Calculated properties

At the a mean-field microkinetic model on rev-vdW-DF2 (worse than guessing on published processes) level, thermal ALD of Ru on Ru(0001) from RuCp2, then O2, then NH3 (doses: 10 Pa for 2 s then 100 Pa for 10 s then 100 Pa for 10 s, with 5 s purges) (remark: this model missed its lab check; the model has no sink for the precursor's carbon, so any that stays limits growth; no growth of Ru, with solid RuO2 favoured; that may be false, as this functional puts deposition too far uphill) shows a net areal density of Ru atoms added per cycle at 100 °C of 0.00 atoms/nm².